* the aqueous cleavage of the Si-O bond of SiF3-OSiH3 (a cluster model of SiO2) by water (helped by HF), 3 further explicit waters, etchant at 1 mol/L, associative path: PBE0-D3(BJ)/SMD//B3LYP-D4 (remark: this method missed its lab check) Gibbs energy of the reactant complex relative to the separated reactants (25 °C) 29.7 kJ/mol, Gibbs energy of the first transition state relative to the separated reactants (Si-O forms, 25 °C) 39.8 kJ/mol, Gibbs energy of the first intermediate relative to the separated reactants (adduct, 25 °C) 17.6 kJ/mol, Gibbs energy of the second transition state relative to the separated reactants (2 H transfers, 25 °C) 26.5 kJ/mol, Gibbs energy of the second intermediate relative to the separated reactants (adduct, 25 °C) 17.5 kJ/mol, Gibbs energy of the third intermediate relative to the separated reactants (adduct, 25 °C) 39.0 kJ/mol
* the aqueous cleavage of the Si-N bond of Si(SiH3)(NH2)2-NHSiH3 (a cluster model of silicon-rich nitride) by F⁻, 3 further explicit waters, etchant at 1 mol/L, associative path: PBE0-D3(BJ)/SMD//B3LYP-D4 (remark: this method missed its lab check) Gibbs energy of the reactant complex relative to the separated reactants (25 °C) 20.0 kJ/mol, Gibbs energy of the first transition state relative to the separated reactants (Si-F forms, 25 °C) 59.5 kJ/mol, Gibbs energy of the first intermediate relative to the separated reactants (adduct, 25 °C) 36.6 kJ/mol, Gibbs energy of the second intermediate relative to the separated reactants (adduct, 25 °C) 65.3 kJ/mol, Gibbs energy of the product complex relative to the separated reactants (25 °C) 16.1 kJ/mol
* Si cluster model Si(SiH3)2(OH)-H undergoing Si-H oxidation by H2O2 in water, stepwise oxidative pathway, 1 M etchant, 3 added explicit waters: r2SCAN-D4/SMD//B3LYP-D4 (remark: this method missed its lab check) Gibbs energy of the reactant complex relative to the separated reactants (25 °C) 17.5 kJ/mol, Gibbs energy of the first transition state relative to the separated reactants (Si-O forms and 3 H transfers, 25 °C) 64.4 kJ/mol, Gibbs energy of the intermediate relative to the separated reactants (adduct, 25 °C) 35.2 kJ/mol, Gibbs energy of the second transition state relative to the separated reactants (H-O forms, Si-H breaks, O-O breaks and 2 H transfers, 25 °C) 72.4 kJ/mol, Gibbs energy of the product complex relative to the separated reactants (25 °C) -420.4 kJ/mol
* attack by H2O2, with retention of its O–O bond, that ruptures the Si–O bond of a Si(OH)3-OSi(OH)3 cluster representing SiO2 in aqueous medium, extra explicit waters: 3, etchant: 1 M, mechanism: associative: PBE0-D3(BJ)/SMD//B3LYP-D4 (remark: this method missed its lab check) Gibbs energy of the reactant complex relative to the separated reactants (25 °C) 2.4 kJ/mol, Gibbs energy of the first transition state relative to the separated reactants (Si-O forms and H transfer, 25 °C) 68.7 kJ/mol, Gibbs energy of the first intermediate relative to the separated reactants (adduct, 25 °C) 64.0 kJ/mol, Gibbs energy of the second transition state relative to the separated reactants (H transfer, 25 °C) 71.4 kJ/mol, Gibbs energy of the second intermediate relative to the separated reactants (adduct, 25 °C) 74.9 kJ/mol, Gibbs energy of the third transition state relative to the separated reactants (Si-O breaks, 25 °C) 76.8 kJ/mol
* aqueous cleavage of the Ge-N bond of Ge(OH)3-NHGeH3 (a cluster model of germanium oxynitride) by HF, extra explicit waters: 3, etchant: 1 M, mechanism: associative: LC-ωPBE-D3(BJ)/SMD//B3LYP-D4 (remark: this method missed its lab check) Gibbs energy of the reactant complex relative to the separated reactants (25 °C) 4.8 kJ/mol, Gibbs energy of the first transition state relative to the separated reactants (Ge-F forms, 25 °C) 15.3 kJ/mol, Gibbs energy of the intermediate relative to the separated reactants (adduct, 25 °C) -28.8 kJ/mol, Gibbs energy of the second transition state relative to the separated reactants (Ge-N breaks, 25 °C) 13.5 kJ/mol, Gibbs energy of the product complex relative to the separated reactants (25 °C) -35.5 kJ/mol
* the aqueous cleavage of the Ge-Si bond of GeH(GeH3)(SiH3)-SiH3 (a cluster model of SiGe) by water, 3 further explicit waters, in pure water, direct path with no adduct: ωB97M-V/SMD//B3LYP-D4 (remark: this method missed its lab check) Gibbs energy of the reactant complex relative to the separated reactants (25 °C) 19.2 kJ/mol, Gibbs energy of the first transition state relative to the separated reactants (Ge-O forms and Ge-Si breaks, 25 °C) 196.2 kJ/mol, Gibbs energy of the intermediate relative to the separated reactants (with the bond broken and a new group on the center, 25 °C) 191.4 kJ/mol, Gibbs energy of the product complex relative to the separated reactants (25 °C) 30.4 kJ/mol
* aqueous cleavage of the Si-O bond of Si(CH=CH2)(OH)2-OSiH3 (a cluster model of a low-k film or a silane's monolayer) by H3PO4, extra explicit waters: 3, etchant: 1 M, mechanism: associative: LC-ωPBE-D3(BJ)/SMD//B3LYP-D4 (remark: this method missed its lab check) Gibbs energy of the reactant complex relative to the separated reactants (25 °C) 20.5 kJ/mol, Gibbs energy of the first transition state relative to the separated reactants (Si-O forms, 25 °C) 58.1 kJ/mol, Gibbs energy of the first intermediate relative to the separated reactants (adduct, 25 °C) 53.6 kJ/mol, Gibbs energy of the second transition state relative to the separated reactants (H transfer, 25 °C) 80.7 kJ/mol, Gibbs energy of the second intermediate relative to the separated reactants (adduct, 25 °C) 67.7 kJ/mol, Gibbs energy of the product complex relative to the separated reactants (25 °C) 20.2 kJ/mol
* aqueous oxidation of the Si-H bond of Si(OSiH3)3-H (a cluster model of silicon's native oxide) by H2O2 with NH3, 3 extra explicit H2O, preassociated etchant at 1 mol/L, multistep oxidation: ωB97M-V/SMD//B3LYP-D4 (remark: this method missed its lab check) Gibbs energy of the reactant complex relative to the separated reactants (25 °C) 35.8 kJ/mol, Gibbs energy of the first transition state relative to the separated reactants (Si-O forms, 25 °C) 66.5 kJ/mol, Gibbs energy of the intermediate relative to the separated reactants (adduct, 25 °C) 33.3 kJ/mol, Gibbs energy of the second transition state relative to the separated reactants (H-O forms, Si-H breaks and O-O breaks, 25 °C) 91.0 kJ/mol, Gibbs energy of the product complex relative to the separated reactants (25 °C) -434.2 kJ/mol
* the aqueous cleavage of the B-O bond of B(OH)2-OSi(OH)3 (a cluster model of borosilicate glass) by acetic acid, 3 further explicit waters, etchant at 1 mol/L, associative path: ωB97M-V/C-PCM//B3LYP-D4 (remark: this method missed its lab check) Gibbs energy of the reactant complex relative to the separated reactants (25 °C) 16.6 kJ/mol, Gibbs energy of the first transition state relative to the separated reactants (B-O forms and H transfer, 25 °C) 66.7 kJ/mol, Gibbs energy of the first intermediate relative to the separated reactants (adduct, 25 °C) 50.9 kJ/mol, Gibbs energy of the second intermediate relative to the separated reactants (adduct, 25 °C) 56.9 kJ/mol, Gibbs energy of the third transition state relative to the separated reactants (B-O breaks, 25 °C) 64.3 kJ/mol, Gibbs energy of the product complex relative to the separated reactants (25 °C) 53.5 kJ/mol
* breaking of the Al-O bond by aqueous Cl⁻ in aluminum silicate modeled as the cluster Al(OH)2(H2O)-OSi(OH)3, with 3 extra explicit water molecules and 1 M etchant, route where the new group first attaches to the metal: LC-ωPBE-D3(BJ)/SMD//B3LYP-D4 (remark: this method missed its lab check; includes the metal's uptake of water; the metal may hold too few waters; forms with a further bridge, which can be much lower, were left out) Gibbs energy of the reactant complex relative to the separated reactants (25 °C) -18.8 kJ/mol, Gibbs energy of the first transition state relative to the separated reactants (Al-Cl forms and H transfer, 25 °C) 32.2 kJ/mol, Gibbs energy of the intermediate relative to the separated reactants (with the bond whole and a new group other than water on the metal, 25 °C) 19.4 kJ/mol, Gibbs energy of the second transition state relative to the separated reactants (Al-O breaks, 25 °C) 35.0 kJ/mol, Gibbs energy of the product complex relative to the separated reactants (25 °C) 10.0 kJ/mol
* aqueous-phase reaction of H3PO4 with SiH2(OSiH3)–OSiH3 (hydrogen silsesquioxane cluster model) that breaks the Si–O bond, extra explicit waters: 3, etchant: 1 M, mechanism: associative: ωB97M-V/SMD//B3LYP-D4 (remark: this method missed its lab check) Gibbs energy of the reactant complex relative to the separated reactants (25 °C) 30.9 kJ/mol, Gibbs energy of the first transition state relative to the separated reactants (Si-O forms, 25 °C) 66.6 kJ/mol, Gibbs energy of the first intermediate relative to the separated reactants (adduct, 25 °C) 65.5 kJ/mol, Gibbs energy of the second transition state relative to the separated reactants (H transfer, 25 °C) 69.1 kJ/mol, Gibbs energy of the second intermediate relative to the separated reactants (adduct, 25 °C) 60.4 kJ/mol, Gibbs energy of the product complex relative to the separated reactants (25 °C) 42.2 kJ/mol
* F⁻-induced Si–N bond scission in Si(OH)3-NHSiH3 (a cluster representing silicon nitride) in water, extra explicit waters: 3, etchant: 1 M, mechanism: associative: LC-ωPBE-D3(BJ)/SMD//B3LYP-D4 (remark: this method missed its lab check) Gibbs energy of the reactant complex relative to the separated reactants (25 °C) 17.3 kJ/mol, Gibbs energy of the first transition state relative to the separated reactants (Si-F forms, 25 °C) 48.6 kJ/mol, Gibbs energy of the first intermediate relative to the separated reactants (adduct, 25 °C) 37.1 kJ/mol, Gibbs energy of the second transition state relative to the separated reactants (H transfer, 25 °C) 68.7 kJ/mol, Gibbs energy of the second intermediate relative to the separated reactants (adduct, 25 °C) 65.7 kJ/mol, Gibbs energy of the third intermediate relative to the separated reactants (adduct, 25 °C) 44.9 kJ/mol
* HF2⁻-mediated Si–O bond scission in the SiO2 model cluster Si(OSiH3)2(OH)-OH in water, extra explicit waters: 3, etchant: 1 M, mechanism: associative: r2SCAN-D4/SMD//B3LYP-D4 (remark: this method missed its lab check) Gibbs energy of the reactant complex relative to the separated reactants (25 °C) 1.3 kJ/mol, Gibbs energy of the first transition state relative to the separated reactants (Si-F forms, 25 °C) 44.8 kJ/mol, Gibbs energy of the first intermediate relative to the separated reactants (adduct, 25 °C) 23.0 kJ/mol, Gibbs energy of the second transition state relative to the separated reactants (2 H transfers, 25 °C) 27.9 kJ/mol, Gibbs energy of the second intermediate relative to the separated reactants (adduct, 25 °C) 24.7 kJ/mol, Gibbs energy of the product complex relative to the separated reactants (25 °C) 4.8 kJ/mol
* H3PO4-mediated hydrolytic B-O cleavage of BF2-OSi(OH)3 (a cluster representing borosilicate glass) in water, extra explicit waters: 3, etchant: 1 M, mechanism: associative: r2SCAN-D4/SMD//B3LYP-D4 (remark: this method missed its lab check) Gibbs energy of the reactant complex relative to the separated reactants (25 °C) 3.3 kJ/mol, Gibbs energy of the first intermediate relative to the separated reactants (adduct, 25 °C) -30.5 kJ/mol, Gibbs energy of the second intermediate relative to the separated reactants (adduct, 25 °C) -15.7 kJ/mol, Gibbs energy of the third transition state relative to the separated reactants (B-O breaks, 25 °C) 7.0 kJ/mol, Gibbs energy of the product complex relative to the separated reactants (25 °C) -30.6 kJ/mol
* the aqueous cleavage of the Si-O bond of Si(CH3)(OH)2-OH (a cluster model of a low-k organosilicate) by HF2⁻, 3 further explicit waters, etchant at 1 mol/L, associative path: ωB97M-V/SMD//B3LYP-D4 (remark: this method missed its lab check) Gibbs energy of the reactant complex relative to the separated reactants (25 °C) 9.4 kJ/mol, Gibbs energy of the first transition state relative to the separated reactants (Si-F forms and H transfer, 25 °C) 63.6 kJ/mol, Gibbs energy of the first intermediate relative to the separated reactants (adduct, 25 °C) 42.9 kJ/mol, Gibbs energy of the second transition state relative to the separated reactants (2 H transfers, 25 °C) 54.4 kJ/mol, Gibbs energy of the second intermediate relative to the separated reactants (adduct, 25 °C) 39.5 kJ/mol, Gibbs energy of the third intermediate relative to the separated reactants (adduct, 25 °C) 37.0 kJ/mol
* Ti-N bond breaking at the oxidized surface of titanium nitride (modeled by the cluster Ti(OH)3-NH2) by an aqueous F⁻ etchant, with 3 extra explicit water molecules and 1 M etchant, route where the new group first attaches to the metal: r2SCAN-D4/SMD//B3LYP-D4 (remark: this method missed its lab check; includes the metal's uptake of water; the metal may hold too few waters) Gibbs energy of the reactant complex relative to the separated reactants (25 °C) -1.4 kJ/mol, Gibbs energy of the first transition state relative to the separated reactants (Ti-F forms, 25 °C) 11.2 kJ/mol, Gibbs energy of the intermediate relative to the separated reactants (with the bond whole and a new group other than water on the metal, 25 °C) -29.3 kJ/mol, Gibbs energy of the second transition state relative to the separated reactants (Ti-N breaks, 25 °C) -9.5 kJ/mol, Gibbs energy of the product complex relative to the separated reactants (25 °C) -20.2 kJ/mol
* H3O⁺-assisted cleavage of the Si–N bond of Si(OH)3-NHSiH3 (a Si3N4 model cluster) by HF in water, 1 M pre-complexed etchant, +3 explicit H2O, associative route: ωB97M-V/SMD//B3LYP-D4 (remark: this method missed its lab check) Gibbs energy of the reactant complex relative to the separated reactants (25 °C) 14.8 kJ/mol, Gibbs energy of the first transition state relative to the separated reactants (Si-F forms and H transfer, 25 °C) 27.5 kJ/mol, Gibbs energy of the intermediate relative to the separated reactants (adduct, 25 °C) -19.3 kJ/mol, Gibbs energy of the second transition state relative to the separated reactants (Si-N breaks, 25 °C) -5.8 kJ/mol, Gibbs energy of the product complex relative to the separated reactants (25 °C) -63.9 kJ/mol
* aqueous cleavage of the Si-Si bond of SiH(OH)-SiH2 in the ring SiH(OH)(SiH2)4 (a cluster model of amorphous silicon) by F⁻, extra explicit waters: 3, etchant: 1 M, mechanism: associative: LC-ωPBE-D3(BJ)/SMD//B3LYP-D4 (remark: this method missed its lab check) Gibbs energy of the reactant complex relative to the separated reactants (25 °C) 26.1 kJ/mol, Gibbs energy of the first transition state relative to the separated reactants (Si-F forms, 25 °C) 41.2 kJ/mol, Gibbs energy of the first intermediate relative to the separated reactants (adduct, 25 °C) 36.5 kJ/mol, Gibbs energy of the second transition state relative to the separated reactants (Si-Si breaks, 25 °C) 61.7 kJ/mol, Gibbs energy of the second intermediate relative to the separated reactants (with the bond broken and a new group on the center, 25 °C) 54.7 kJ/mol, Gibbs energy of the third transition state relative to the separated reactants (H transfer, 25 °C) 50.8 kJ/mol
* the aqueous cleavage of the Si-C bond of Si(OH)3-CH3 (a cluster model of a low-k organosilicate) by water, 3 further explicit waters, in pure water, associative path: LC-ωPBE-D3(BJ)/SMD//B3LYP-D4 (remark: this method missed its lab check) Gibbs energy of the reactant complex relative to the separated reactants (25 °C) 15.6 kJ/mol, Gibbs energy of the intermediate relative to the separated reactants (adduct, 25 °C) 115.4 kJ/mol, Gibbs energy of the second transition state relative to the separated reactants (Si-C breaks and H transfer, 25 °C) 207.9 kJ/mol, Gibbs energy of the product complex relative to the separated reactants (25 °C) -70.3 kJ/mol
* HF2⁻-mediated Si–O bond scission in the SiO2 model cluster Si(OSiH3)F2-OSiH3 in water, extra explicit waters: 3, etchant: 1 M, mechanism: associative: DLPNO-CCSD(T)/CBS//B3LYP-D4 plus ωB97M-V/SMD solvation (remark: this method missed its lab check) Gibbs energy of the reactant complex relative to the separated reactants (25 °C) 26.4 kJ/mol, Gibbs energy of the first intermediate relative to the separated reactants (adduct, 25 °C) 6.1 kJ/mol, Gibbs energy of the second transition state relative to the separated reactants (Si-F forms and 3 H transfers, 25 °C) 38.3 kJ/mol, Gibbs energy of the second intermediate relative to the separated reactants (adduct, 25 °C) 5.5 kJ/mol, Gibbs energy of the third intermediate relative to the separated reactants (adduct, 25 °C) 3.4 kJ/mol, Gibbs energy of the third transition state relative to the separated reactants (Si-O breaks, 25 °C) 9.4 kJ/mol
* aqueous cleavage of the Si-Si bond of SiF-Si across the dimer of a nine-atom cage cut from Si(100) and capped with H (a cluster model of silicon) by water, direct pathway with no adduct intermediate, in pure water, 3 extra water molecules treated explicitly: LC-ωPBE-D3(BJ)/SMD//B3LYP-D4 (remark: this method missed its lab check) Gibbs energy of the reactant complex relative to the separated reactants (25 °C) 22.0 kJ/mol, Gibbs energy of the first transition state relative to the separated reactants (Si-O forms, Si-Si breaks and H transfer, 25 °C) 100.7 kJ/mol, Gibbs energy of the intermediate relative to the separated reactants (with the bond broken and a new group on the center, 25 °C) 70.0 kJ/mol, Gibbs energy of the second transition state relative to the separated reactants (2 H transfers, 25 °C) 72.6 kJ/mol, Gibbs energy of the product complex relative to the separated reactants (25 °C) -69.2 kJ/mol
* H3O⁺-assisted cleavage of the Si–N bond of SiF3-NH2 (a Si3N4 model cluster) by HF in water, 1 M pre-complexed etchant, +3 explicit H2O, associative route: DLPNO-CCSD(T)/CBS//B3LYP-D4 plus ωB97M-V/SMD solvation (remark: this method missed its lab check) Gibbs energy of the reactant complex relative to the separated reactants (25 °C) 32.3 kJ/mol, Gibbs energy of the first transition state relative to the separated reactants (Si-F forms and 2 H transfers, 25 °C) 40.7 kJ/mol, Gibbs energy of the first intermediate relative to the separated reactants (adduct, 25 °C) -58.9 kJ/mol, Gibbs energy of the second transition state relative to the separated reactants (Si-O forms, 25 °C) -54.8 kJ/mol, Gibbs energy of the second intermediate relative to the separated reactants (adduct, 25 °C) -68.2 kJ/mol, Gibbs energy of the third transition state relative to the separated reactants (Si-N breaks and 2 H transfers, 25 °C) 4.4 kJ/mol
* Si-O bond breaking by H2O in the water-solvated Si(OH)3-OSi(OH)3 cluster model of SiO2, associative mechanism, in pure water, 4 extra water molecules treated explicitly: r2SCAN-D4/SMD//B3LYP-D4 (remark: this method missed its lab check) Gibbs energy of the reactant complex relative to the separated reactants (25 °C) -8.5 kJ/mol, Gibbs energy of the intermediate relative to the separated reactants (adduct, 25 °C) 63.9 kJ/mol, Gibbs energy of the product complex relative to the separated reactants (25 °C) 8.0 kJ/mol
* aqueous cleavage of the Zn-O bond of Zn(OH)(H2O)2-OIn(OH)2(H2O) (a cluster model of an oxide of In, Ga, Zn or Sn, such as IGZO or ITO) by acid hydrolysis with H3O⁺, with 3 extra water molecules treated explicitly, 1 mol L⁻¹ etchant, via hydrolysis: PBE0-D3(BJ)/SMD//B3LYP-D4 (remark: this method missed its lab check; includes the metal's uptake of water; the metal may hold too few waters; forms with a further bridge, which can be much lower, were left out) Gibbs energy of the reactant complex relative to the separated reactants (25 °C) -47.8 kJ/mol, Gibbs energy of the transition state relative to the separated reactants (Zn-O breaks, 25 °C) -21.0 kJ/mol, Gibbs energy of the product complex relative to the separated reactants (25 °C) -38.6 kJ/mol
* aqueous cleavage of the Si-As bond of Si(OH)3-AsH2 (a cluster model of arsenic-doped silicon) by F⁻, extra explicit waters: 3, etchant: 1 M, mechanism: associative: ωB97M-V/C-PCM//B3LYP-D4 (remark: this method missed its lab check) Gibbs energy of the reactant complex relative to the separated reactants (25 °C) 4.0 kJ/mol, Gibbs energy of the first transition state relative to the separated reactants (Si-F forms, 25 °C) 34.7 kJ/mol, Gibbs energy of the first intermediate relative to the separated reactants (adduct, 25 °C) 18.3 kJ/mol, Gibbs energy of the second intermediate relative to the separated reactants (with the bond broken and a new group on the center, 25 °C) -20.3 kJ/mol, Gibbs energy of the third transition state relative to the separated reactants (H transfer, 25 °C) -2.0 kJ/mol, Gibbs energy of the product complex relative to the separated reactants (25 °C) -46.8 kJ/mol
* strained SiO2 etching by OH⁻(aq) (ring cluster SiF2O(SiH2O), Si-O bond broken at SiF2-O), extra explicit waters: 3, etchant: 1 M, mechanism: associative: ωB97M-V/C-PCM//B3LYP-D4 (remark: this method missed its lab check) Gibbs energy of the reactant complex relative to the separated reactants (25 °C) 41.0 kJ/mol, Gibbs energy of the intermediate relative to the separated reactants (adduct, 25 °C) -125.1 kJ/mol, Gibbs energy of the second transition state relative to the separated reactants (Si-O breaks, 25 °C) -120.7 kJ/mol, Gibbs energy of the product complex relative to the separated reactants (25 °C) -182.6 kJ/mol
* wet-etch step in which aqueous HF2⁻ and NH4⁺ together break the Si-O bond of the SiO2 model Si(OSiH3)2F-OSiH3, 1 M pre-complexed etchant, +3 explicit H2O, associative route: r2SCAN-D4/SMD//B3LYP-D4 (remark: this method missed its lab check) Gibbs energy of the reactant complex relative to the separated reactants (25 °C) 36.9 kJ/mol, Gibbs energy of the first transition state relative to the separated reactants (Si-F forms, 25 °C) 40.0 kJ/mol, Gibbs energy of the intermediate relative to the separated reactants (adduct, 25 °C) 6.3 kJ/mol, Gibbs energy of the second transition state relative to the separated reactants (Si-O breaks and H transfer, 25 °C) 51.9 kJ/mol, Gibbs energy of the product complex relative to the separated reactants (25 °C) 6.1 kJ/mol
* F⁻-induced Ge-Ge bond breaking in GeH2(GeH3)-GeH3 (a germanium cluster model) in water, 3 additional explicit water molecules, 1 M etchant, direct pathway without adduct formation: ωB97M-V/C-PCM//B3LYP-D4 (remark: this method missed its lab check) Gibbs energy of the reactant complex relative to the separated reactants (25 °C) 48.2 kJ/mol, Gibbs energy of the intermediate relative to the separated reactants (with the bond broken and a new group on the center, 25 °C) 131.5 kJ/mol, Gibbs energy of the second transition state relative to the separated reactants (Ge-O forms and H transfer, 25 °C) 148.0 kJ/mol, Gibbs energy of the product complex relative to the separated reactants (25 °C) 71.1 kJ/mol
* the aqueous cleavage of the Si-N bond of Si(NH2)F2-N(SiH3)2 (a cluster model of silicon nitride) by OH⁻, 3 further explicit waters, etchant at 1 mol/L, associative path: ωB97M-V/SMD//B3LYP-D4 (remark: this method missed its lab check) Gibbs energy of the reactant complex relative to the separated reactants (25 °C) 30.1 kJ/mol, Gibbs energy of the first transition state relative to the separated reactants (Si-O forms and H transfer, 25 °C) 45.1 kJ/mol, Gibbs energy of the first intermediate relative to the separated reactants (adduct, 25 °C) -52.2 kJ/mol, Gibbs energy of the second transition state relative to the separated reactants (2 H transfers, 25 °C) -12.3 kJ/mol, Gibbs energy of the second intermediate relative to the separated reactants (adduct, 25 °C) -13.4 kJ/mol, Gibbs energy of the third transition state relative to the separated reactants (Si-O forms and H transfer, 25 °C) 10.1 kJ/mol
* water-induced splitting of the Si–N linkage of Si(NH2)(OH)2-NH2 (a molecular model of silicon nitride) in aqueous media, associative mechanism, in pure water, 3 extra water molecules treated explicitly: ωB97M-V/SMD//B3LYP-D4 (remark: this method missed its lab check) Gibbs energy of the reactant complex relative to the separated reactants (25 °C) 9.0 kJ/mol, Gibbs energy of the first transition state relative to the separated reactants (Si-O forms, 25 °C) 54.1 kJ/mol, Gibbs energy of the first intermediate relative to the separated reactants (adduct, 25 °C) 52.7 kJ/mol, Gibbs energy of the second transition state relative to the separated reactants (H transfer, 25 °C) 56.9 kJ/mol, Gibbs energy of the second intermediate relative to the separated reactants (adduct, 25 °C) 56.0 kJ/mol, Gibbs energy of the third intermediate relative to the separated reactants (adduct, 25 °C) -7.3 kJ/mol
* NH2O⁻-induced Si–Si cleavage of Si(SiH3)2(OH)-SiH3 in water (cluster model for Si), extra explicit waters: 3, etchant: 1 M, mechanism: associative: r2SCAN-D4/SMD//B3LYP-D4 (remark: this method missed its lab check) Gibbs energy of the reactant complex relative to the separated reactants (25 °C) -25.0 kJ/mol, Gibbs energy of the first transition state relative to the separated reactants (Si-O forms and H transfer, 25 °C) 11.2 kJ/mol, Gibbs energy of the first intermediate relative to the separated reactants (adduct, 25 °C) -4.0 kJ/mol, Gibbs energy of the second transition state relative to the separated reactants (Si-Si breaks, 25 °C) 27.0 kJ/mol, Gibbs energy of the second intermediate relative to the separated reactants (with the bond broken and a new group on the center, 25 °C) 9.6 kJ/mol, Gibbs energy of the third transition state relative to the separated reactants (H transfer, 25 °C) 2.9 kJ/mol
* aqueous-phase oxidation of Si(OH)3-SnH3 (a model cluster for SiGeSn) with H2O2 at the Si-Sn bond, stepwise oxidative pathway, 1 M etchant, 3 added explicit waters: LC-ωPBE-D3(BJ)/SMD//B3LYP-D4 (remark: this method missed its lab check) Gibbs energy of the reactant complex relative to the separated reactants (25 °C) 25.4 kJ/mol, Gibbs energy of the first intermediate relative to the separated reactants (adduct, 25 °C) 59.9 kJ/mol, Gibbs energy of the second transition state relative to the separated reactants (Si-Sn breaks and H transfer, 25 °C) 76.3 kJ/mol, Gibbs energy of the second intermediate relative to the separated reactants (with the bond broken and a new group on the center, 25 °C) 54.0 kJ/mol, Gibbs energy of the third transition state relative to the separated reactants (Sn-O forms, O-O breaks and H transfer, 25 °C) 103.1 kJ/mol, Gibbs energy of the product complex relative to the separated reactants (25 °C) -452.9 kJ/mol